Calculated properties

tetragonal ZnPd2Ti (space group I4/mmm); DFT (r2SCAN); elastic constant (C11): 207 GPa; elastic constant (C12): 165 GPa; elastic constant (C13): 143 GPa; elastic constant (C33): 245 GPa; elastic constant (C44): 81.6 GPa; elastic constant (C66): 128 GPa
PdGa3 (space group Cmcm); DFT (r2SCAN); field gradient Vzz (Pd): 3.25 ×10²¹ V/m²; field gradient's asymmetry (Pd): 0.24; quadrupole coupling size (Pd): 51.8 MHz; highest NQR line (Pd): 15.4 MHz
monoclinic C2H12Fe2N2O10P2 (space group P2_1/c); hybrid DFT (HSE06); sizes of the largest moments within atomic spheres (Fe): 4.08 μB
rhombohedral MoW3 (space group R-3m); DFT (r2SCAN); volume: 15.8 Å³ per atom
cubic InSc7 (space group Fm-3m); DFT (r2SCAN); states at the Fermi level: 0.83 per eV per atom
tetragonal CuPd3Y2Ge4 (space group P-4m2); DFT (r2SCAN); width of hyperbolic range: 0.00 eV; mean interband ε2 from 800 to 2500 nm: 29
monoclinic KGeBr3 (space group P2_1/m); r2SCAN+rVV10; formation energy: -1.16 eV per atom
tetragonal Ni9LaGe4 (space group I4/mcm); DFT (r2SCAN); volume: 13.1 Å³ per atom
orthorhombic Ir6Ti5Mg (space group Immm); DFT (r2SCAN); plasma frequency: 4.32 eV; rms Fermi velocity: 3.72 ×10⁵ m/s; resistivity times mean free path: 10.9 ×10⁻¹⁶ Ω m²; lowest plasma frequency: 2.93 eV; highest plasma frequency: 6.15 eV; resistivity times mean free path along best axis: 5.29 ×10⁻¹⁶ Ω m²
MgMnTeO6 (space group P-31c); r2SCAN+U; bulk over shear modulus: 1.73; longitudinal sound speed: 6.80 km/s; transverse sound speed: 3.88 km/s; mean sound speed: 4.32 km/s; Debye temperature: 582 K; minimum lattice thermal conductivity: 1.7 W/(m K)
hexagonal CuPt2Mg3La3 (space group P-62m); DFT (r2SCAN); states at Fermi level with spin-orbit coupling: 0.70 per eV per atom; cohesive energy with spin-orbit coupling: 4.13 eV/atom
Ti3Al4C6 (space group R-3m); hybrid DFT (HSE06); calculated band gap: 0.00 eV
rhombohedral ZnAuPdLa (space group R3m); DFT (r2SCAN); quadrupole coupling size (Pd): 140 MHz; highest NQR line (Pd): 41.9 MHz; field gradient Vzz (Zn): 7.50 ×10²¹ V/m²; field gradient's asymmetry (Zn): 0.00; quadrupole coupling size (Zn): 22.1 MHz; highest NQR line (Zn): 6.64 MHz
monoclinic InRhBa4 (space group C2/c); DFT (r2SCAN) (remark: elastically unstable); density: 5.30 g/cm³
tetragonal Ga4YLa (space group I-4m2); DFT (r2SCAN); states at the Fermi level: 0.50 per eV per atom
tetragonal SnMg2Y (space group P4/mmm); DFT (r2SCAN); interband ε2 (0.5 eV): 20; interband ε2 (0.75 eV): 21; interband ε2 (1 eV): 21; interband ε2 (1.25 eV): 19; interband ε2 (1.5 eV): 17; interband ε2 (2 eV): 17
Rb2CoI4 (space group P21/m); r2SCAN+U+rVV10; elastic constant (C46): -1.2 GPa
tetragonal Ag5Y4La (space group P4/mmm); DFT (r2SCAN); width of hyperbolic range: 0.00 eV; mean interband ε2 from 800 to 2500 nm: 29
monoclinic Sc6C2OS3 (space group C2/m); DFT (r2SCAN); electrons per atom (filled shells, Sc 3d): 1.7; band centre from the Fermi level (filled shells, Sc 3d): -3.52 eV; electrons per atom (filled shells, C 2p): 3.5; band centre from the Fermi level (filled shells, C 2p): -2.72 eV; electrons per atom (filled shells, O 2p): 5.0; band centre from the Fermi level (filled shells, O 2p): -6.00 eV
cubic Au3Dy3Sb4 (space group I-43d); DFT (r2SCAN); field gradient Vzz (Sb): -23.2 ×10²¹ V/m²; field gradient's asymmetry (Sb): 0.00; quadrupole coupling size (Sb): 305 MHz; highest NQR line (Sb): 91.4 MHz
monoclinic Al2Ag2Se3S (space group C2); DFT (r2SCAN); field gradient Vzz (Ag): 5.16 ×10²¹ V/m²; field gradient's asymmetry (Ag): 0.45; field gradient Vzz (Al): -0.21 ×10²¹ V/m²; field gradient's asymmetry (Al): 0.34; quadrupole coupling size (Al): 0.760 MHz; highest NQR line (Al): 0.223 MHz
monoclinic V3In2Cl8 (space group C2/m); r2SCAN+U+rVV10; net magnetic moment: 0.00 μB per atom
monoclinic Y4GeBiTe2 (space group P2/m); r2SCAN+rVV10; colour CIELAB (L*): 67; colour CIELAB (a*): -1; colour CIELAB (b*): 6; colour CIELAB (C*): 6
rhombohedral Al3CuZr2 (space group R-3m); DFT (r2SCAN); elastic constant (C11): 242 GPa; elastic constant (C12): 57.1 GPa; elastic constant (C13): 68.0 GPa; elastic constant (C33): 251 GPa; elastic constant (C44): 79.3 GPa; elastic constant (C14): -8.2 GPa